Computed values

| Compound | Symmetry | System | Theory | Remark | Result |
|---|---|---|---|---|---|
| Rb$_{2}$VCl$_{4}$Br$_{2}$ | I4/mmm, no. 139 | rubidium-site strontium, 1 in 8 | r²SCAN | doubtful: the result may have an error that comes from the set-up or the analysis | mean distance from the doped site to its 12 nearest neighbours 3.470 Å |
| Sr$_{2}$Cu$_{3}$S$_{5}$ | Immm, no. 71 | - | HSE | - | theoretical band gap 0.00 eV |